Computed values

DFT-LDA gives orthorhombic MnPd2Pt2Zn3 in Pmmm (remark: doubtful: it includes the strain energy of another functional's geometry) an alloy formation enthalpy from the Pmmm parent compounds MnPd4Zn3 and MnPt4Zn3 of -3.103 meV per atom. DFT-LDA gives orthorhombic MnPdPt3Zn3 in Pmmm (remark: doubtful: it includes the strain energy of another functional's geometry) an alloy formation enthalpy from the Pmmm parent compounds MnPd4Zn3 and MnPt4Zn3 of -13.51 meV per atom. DFT-LDA gives orthorhombic MnPd3PtZn3 in Pmmm (remark: doubtful: it includes the strain energy of another functional's geometry) an alloy formation enthalpy from the Pmmm parent compounds MnPd4Zn3 and MnPt4Zn3 of -14.12 meV per atom.